delta-TiN, rhenium incorporated on the titanium sublattice, on 1 of 16 sublattice sites / PBEsol / mean density of states in a window of roughly ±0.4 eV centred on E$_{F}$: 0.433 states/eV per atom
InAu$_{3}$Y$_{3}$Mg$_{2}$ [Amm2] / HSE06 (remark: doubtful: it includes the strain energy of another functional's geometry) / formation energy per atom: -0.78 eV atom⁻¹
Zn$_{6}$PdSc$_{2}$ [C2/m], (100) slab, 9.0 Å thin film / r²SCAN / mean density of states in a window of roughly ±0.2 eV centred on E$_{F}$: 0.539 states/eV per atom
V$_{2}$Ti$_{4}$C$_{3}$N$_{3}$ [P3m1] / PBEsol+DMFT / largest long-lived d-shell local moment in the paramagnetic state: 0.283 μB / largest instantaneous d-shell magnetic moment: 1.776 μB
Al$_{2}$Co$_{3}$Fe [P4/mmm] / vdW-DF2 / mean density of states in a window of roughly ±0.4 eV centred on E$_{F}$: 0.556 states/eV per atom / degree of spin polarisation around E$_{F}$: -19.65 % / maximum site-projected spin moment: 2.717 μB
Ga$_{2}$Pd$_{3}$Ba$_{3}$SiGe$_{6}$ [Fmm2] / r²SCAN / formation energy per atom: -0.59 eV atom⁻¹
Ir$_{4}$Cr [I4/m], (001) slab, 3.8 Å thin film / r²SCAN (remark: doubtful) / surface energy: 2.84 J/m²
AlGa$_{3}$P$_{4}$ [I2$_{1}$2$_{1}$2$_{1}$], silicon incorporated on the phosphorus sublattice (next to 1 Al and 3 Ga), on 1 of 16 sublattice sites / r²SCAN / a-axis length: 5.447 Å / b-axis lattice constant: 5.448 Å / unit-cell parameter c: 22.06 Å / average nearest-neighbor distance at the 4-coordinate dopant site: 2.402 Å / relative change in mean atomic volume: 0.613 %
PtPd8 [I4/mmm], (001) surface, 5.8 Å film / BEEF-vdW / electron work function: 5.40 eV
AuK$_{5}$Cl$_{4}$ [C2/m], (100) slab, 12.9 Å thin film / PBEsol / theoretical direct gap E$_{g}$,dir: 3.268 eV
Ga$_{5}$As$_{2}$Sb$_{3}$ [Cm], neutral arsenic on the antimony site (site 1 of 3), 30-atom supercell, referenced to the pure elements / LDA (remark: doubtful: it includes the strain energy of another functional's geometry) / ΔE$_{f}$: -0.23 eV
GaNi$_{2}$La$_{2}$ [P4/mbm], (100) slab, 7.2 Å thin film / LDA (remark: doubtful: it includes the strain energy of another functional's geometry) / surface energy: 1.36 J/m²
Ni$_{5}$Fe [P4/mmm], (110) slab, 5.2 Å thin film / SOGGA / electron work function: 4.86 eV
CdMgSn$_{2}$Pb$_{2}$Se$_{6}$ [C2] / r²SCAN / average electron effective mass: 0.27 mₑ
Cd$_{2}$OS [Pmmn] / HSE06 / mass per unit volume: 6.431 g/cm³ / mean distance to the closest neighbouring atom: 2.296 Å / a-axis length: 3.802 Å / b-axis lattice constant: 4.526 Å / unit-cell parameter c: 8.189 Å / ⟨d$_{NN}$⟩ for Cd: 2.234 Å
Ga$_{5}$P$_{3}$Se$_{3}$ [Pm], sulfur incorporated on the selenium sublattice (2-fold site), on 1 of 9 sublattice sites / HSE06 / substitutional energy: -0.15 eV
Ga$_{3}$FeSr$_{2}$ [P6$_{3}$/mmc] / PBEsol (remark: not the ground state) / mean density of states in a window of roughly ±0.4 eV centred on E$_{F}$: 0.730 states/eV per atom / degree of spin polarisation around E$_{F}$: -36.38 % / maximum site-projected spin moment: 2.220 μB
TiHf$_{2}$Te$_{6}$ [C2/m], nanosheet, 2L / r²SCAN / mean density of states in a window of roughly ±0.2 eV centred on E$_{F}$: 0.276 states/eV per atom
AgSeO3, neutral O vacancy (3-fold site) in a sheet, supercell of 20 atoms / HISS / mean density of states in a window of roughly ±0.4 eV centred on E$_{F}$: 0.247 states/eV per atom
MgZrIrIn [F-43m] / LDA (remark: doubtful: it includes the strain energy of another functional's geometry) / formation energy per atom: -0.52 eV atom⁻¹
Co$_{4}$HfGe$_{6}$ [I$\bar{4}$2m], (100) slab, 9.2 Å thin film / HSE03 / mean density of states in a window of roughly ±0.2 eV centred on E$_{F}$: 0.328 states/eV per atom
YCuSTe [P21/c], (010) surface, 11.0 Å film / PBEsol / electron affinity: 4.78 eV
Nb5GaSb2 [C2/c] / PBEsol / mean density of states in a window of roughly ±0.4 eV centred on E$_{F}$: 0.584 states/eV per atom
Al$_{2}$GaCa$_{2}$ [C2/m], (010) slab, 8.9 Å thin film / PBEsol / theoretical energy gap: 0.00 eV
AlSeAt [C2/m], tellurium incorporated on the selenium sublattice, on 1 of 12 sublattice sites / HSE06+D3(BJ) / theoretical largest gap near E$_{F}$: 1.912 eV / theoretical HOMO-LUMO energy gap ΔE$_{HL}$: 1.912 eV
AlNiFeTi [F$\bar{4}$3m], neutral titanium vacancy, periodic cell with 32 atoms / PBEsol+DMFT / largest long-lived d-shell local moment in the paramagnetic state: 0.984 μB / largest instantaneous d-shell magnetic moment: 1.953 μB
Co$_{5}$Rh$_{4}$ [I4/mmm], (110) slab, 10.8 Å thin film / rMS-RPBEl / total magnetic moment per atom: 1.38 μ_B/atom
NbYO$_{4}$ [P2/c], (010) slab, 16.2 Å thin film / BEEF-vdW (remark: doubtful: it includes the strain energy of another functional's geometry) / surface energy: 1.19 J/m²
AgLa$_{2}$Si [P2$_{1}$/m] / r²SCAN+rVV10 / cell volume per atom: 27.3 Å³/atom
Th$_{2}$S$_{2}$SeH$_{2}$, bismuth incorporated on the selenium sublattice in a sheet, on 1 of 4 sublattice sites / LDA (VWN) / total spin magnetic moment of the cell: 1 μB / maximum site-projected spin moment: 0.246 μB
ZnP$_{2}$ [Pna2$_{1}$] / r²SCAN / a-axis length: 9.229 Å / b-axis lattice constant: 5.108 Å / unit-cell parameter c: 5.004 Å / mass per unit volume: 3.585 g/cm³ / mean distance to the closest neighbouring atom: 2.234 Å / shortest interatomic distance d$_{min}$: 2.176 Å; vs lab value: ZnP2 (β, monoclinic, P21/c): density = 3.55 g/cm³
ZnAu$_{2}$Pt [I$\bar{4}$m2], manganese incorporated on the platinum sublattice, on 1 of 8 sublattice sites / BEEF-vdW / mean density of states in a window of roughly ±0.4 eV centred on E$_{F}$: 0.302 states/eV per atom / degree of spin polarisation around E$_{F}$: -15.30 % / total spin magnetic moment of the cell: 4.124 μB / maximum site-projected spin moment: 3.893 μB